DFT results

cesium hexachlorotungstate(V) (space group C2/c, #15) | PBE | mass density 3.37 g/cc | signed distance to the hull of all other phases (positive above) -14 meV per atom | cohesive energy 3.45 eV/atom | density of states at the Fermi level 1.09 per eV per atom [experiment: density 3.82 g/cm³ (single crystal)]
Y5Fe2Te2 (space group Cmcm) | r²SCAN | mass density 5.82 g/cc | cohesive energy 4.53 eV/atom | density of states at the Fermi level 0.41 per eV per atom
CsKTlGa2 (space group I4/mmm) | r²SCAN | mass density 5.14 g/cc | cohesive energy 2.05 eV/atom
YCo3 (space group Cmcm) | r²SCAN | mass density 6.99 g/cc | cohesive energy 4.62 eV/atom | density of states at the Fermi level 0.858 per eV per atom
ordered Ba0.5Sr0.5F2 (space group P4/mmm, #123) | r²SCAN | mass density 4.64 g/cc | signed distance to the hull of all other phases (positive above) 16 meV per atom | cohesive energy 5.42 eV/atom
Ba2IrTaS6 (space group P-3m1, #164) | r2SCAN+rVV10 | mass density 6.06 g/cc | signed distance to the hull of all other phases (positive above) 5 meV per atom | cohesive energy 5.45 eV/atom
Zn3PBr3 (space group Pm, #6) | r2SCAN+rVV10 | mass density 4.35 g/cc | signed distance to the hull of all other phases (positive above) -13 meV per atom | cohesive energy 2.62 eV/atom
CsMnScTe3 (space group Cmcm) | r2SCAN+rVV10 | mass density 5.03 g/cc | cohesive energy 3.88 eV/atom